Calculated properties

HSE06 hybrid DFT gives tetragonal Er$_2$In$_2$La$_2$O [No. 139] a calculated band gap of 0.00 eV.

HSE06+D3(BJ) predicts that monoclinic BiInS [No. 12] has a calculated band gap of 1.01 eV.

DFT (PBEsol) gives anatase HfO$_2$ (remark: doubtful) a calculated band gap of 4.39 eV. In experiments on HfO2 (phase not stated), the band gap is 5.5 eV (approximate).

AM05 gives cubic CGaRu$_3$ [No. 221] (in the Co$_3$GaC lattice) a calculated band gap of 0.00 eV.

HSE06 hybrid DFT gives trigonal C$_2$HfNb$_3$P$_2$ [No. 156] a calculated band gap of 0.00 eV.

DFT-LDA predicts that monoclinic IrPdPt$_2$Si$_4$ [No. 6] ((010) biaxial strain, ε = +1%) has a calculated band gap of 0.00 eV.

GW (G0W0 from r2SCAN) gives triclinic C$_4$H$_{20}$B$_4$Cl$_2$N$_2$O$_6$ [No. 2] a calculated band gap of 7.18 eV.

HSE06 hybrid DFT gives orthorhombic AgAl$_4$CoRu$_3$ [No. 42] ((001) biaxial strain, ε$_∥$ = +3.6%, ε$_⊥$ = 0) a calculated band gap of 0.00 eV.